Calculations on ScRh3Si7 (#167) with r²SCAN yield a Bader volume averaged over Sc sites of 10.9 Å³, a Bader volume averaged over Rh sites of 19.0 Å³ and a Bader volume averaged over Si sites of 13.2 Å³. Calculations on Sc4HfCo5 (#123) with r²SCAN yield a single-crystal elastic constant C11 of 216 GPa, a single-crystal elastic constant C12 of 61.7 GPa, a single-crystal elastic constant C13 of 58.1 GPa, a single-crystal elastic constant C33 of 208 GPa, a single-crystal elastic constant C44 of 64.9 GPa and a single-crystal elastic constant C66 of 66.6 GPa. With r²SCAN, we obtain for Sr2Pt7 (#166) a mean atomic volume of 19 Å³ per atom. Calculations on Ba4SrBi3O12 (C2/m) with r²SCAN yield a Re εr at 633 nm wavelength of 6.5 and an Im(ε) at 633 nm of 3.4. With HSE, we obtain for CsCeAgSe3 (#11) a computed bandgap energy of 1.1 eV. Calculations on CsRbAs (#51) with r2SCAN+rVV10 yield a DOS at EF of 0.35 per eV per atom. With r²SCAN, we obtain for NiCuAs2 (#164) a DOS at EF of 0.34 per eV per atom. With r²SCAN, we obtain for K3Na2NpO6 (#12) a hole effective mass mh* at 3° to the [101] axis of 4.5 m_e, a mh* along b of 6.2 m_e and a hole effective mass mh* at 6° to the [10−1] axis of 11 m_e. With r²SCAN, we obtain for SrAuF6 (#12) a valence-band hole effective mass at an angle of 13° to the reciprocal axis c* of 4.1 m_e and a mh* along b of 12 m_e. With r²SCAN, we obtain for Sr2MgMoN4 (Pmmn) a mh* (∥ a) of 1.4 m_e, a mh* along b of 2.8 m_e and a hole effective mass along the c axis of 3.8 m_e. With r2SCAN+U, we obtain for ordered Sr2.5Ca1.5Mn3FeO12 (#6) a magnetic moment at the Fe site of 3.44 Bohr magnetons. With r²SCAN, we obtain for K3Ru2O6 (R3) a shortest Ru–O bond length of 1.95 Å and a shortest K–O bond length of 2.60 Å. Calculations on ScHfCu2 (P4/mmm) with r²SCAN yield a single-crystal elastic constant C11 of 153 GPa, a single-crystal elastic constant C12 of 93.9 GPa, a single-crystal elastic constant C13 of 81.4 GPa, a single-crystal elastic constant C33 of 172 GPa, a single-crystal elastic constant C44 of 49.0 GPa and a single-crystal elastic constant C66 of 59.7 GPa. With HSE, we obtain for Li2Tl2SeS3 (C2) a computed bandgap energy of 2.0 eV. With r²SCAN, we obtain for Hf3ZnN (C2/m) a Fermi-level density of states g(EF) in the presence of SOC of 0.29 per eV per atom and an E_coh with spin-orbit coupling of 5.77 eV/atom. With HSE, we obtain for Ba3Sn2VO9 (#12) a highest V on-site moment magnitude within atom-centered spheres of 0.80 Bohr magnetons.